Simulation summary

compound & system & method & result \\
\hline
4H-carborundum & Ru interstitial (Ru_{i}), 4H polytype, charge -1, spin 1/2, about C1 symmetry, nucleus: C with 4 Si at 1.80 to 2.02 Å and 1 Ru at 2.17 Å, 2.17 Å from the atom with the most spin & HSE06 & isotropic ¹³C hyperfine coupling a 2.33 MHz; axial ¹³C hyperfine coupling b (A∥ = a + 2b) 4.01 MHz; net spin on the atom (in its Voronoi cell) 0.041 electrons; net s spin on the atom (in its PAW sphere) 0.001 electrons; net p spin on the atom (in its PAW sphere) 0.019 electrons \\
diamond (carbon) & complex formed by substitutional Mg and substitutional O (MgC–OC), charge +2, spin 1, about C3v symmetry, nucleus: C with 4 C at 1.49 to 1.55 Å, 1.49 Å from the atom with the most spin, mean of 6 alike & DD-PBE0 on HSE06 geometries & isotropic ¹³C hyperfine coupling a -6.15 MHz; axial ¹³C hyperfine coupling b (A∥ = a + 2b) 1.50 MHz; net spin on the atom (in its Voronoi cell) 0.013 electrons \\